Calculated properties

Pt$_{5}$Sn$_{2}$ (space group No. 123), 119Sn Mössbauer spectrum; r²SCAN; mean IS (vs. CaSnO$_{3}$ or SnO$_{2}$): 1.28 mm/s
Sn$_{3}$Bi (space group No. 123), 119Sn Mössbauer spectrum; r²SCAN+rVV10; mean IS (vs. CaSnO$_{3}$ or SnO$_{2}$): 2.49 mm/s
Y$_{2}$MnSn$_{2}$ (space group No. 12), 119Sn Mössbauer spectrum; r²SCAN; mean IS (vs. CaSnO$_{3}$ or SnO$_{2}$): 1.77 mm/s
SnP$_{4}$O$_{11}$ (space group No. 2), 119Sn Mössbauer spectrum; r²SCAN; mean IS (vs. CaSnO$_{3}$ or SnO$_{2}$): 3.91 mm/s
Sr2Ni3Sn5 (space group Ibam), 119Sn Mössbauer spectrum; r²SCAN; mean IS (vs. CaSnO$_{3}$ or SnO$_{2}$): 1.97 mm/s
SnAs2 (space group Pbam), 119Sn Mössbauer spectrum; r²SCAN+rVV10; mean IS (vs. CaSnO$_{3}$ or SnO$_{2}$): 1.91 mm/s
Ti2Sn3 (space group Cmce), 119Sn Mössbauer spectrum; r²SCAN; mean IS (vs. CaSnO$_{3}$ or SnO$_{2}$): 2.10 mm/s
HfV$_{6}$Sn$_{4}$ (space group No. 166), 119Sn Mössbauer spectrum; r²SCAN; mean IS (vs. CaSnO$_{3}$ or SnO$_{2}$): 1.61 mm/s